First-principles data

1. Sr2Fe2OS2Cl2 (space group I4/mmm): MACE-MPA-0 (machine-learned potential) min. optical phonon freq. at Γ (imag. as negative) -65.77 1/cm